MnPt$_{5}$P (P4/mmm, #123) | DFT-r2SCAN | bulk modulus 227 GPa
Rb3ZrS3 (C2/m) | r2SCAN+rVV10 | bulk modulus 23 GPa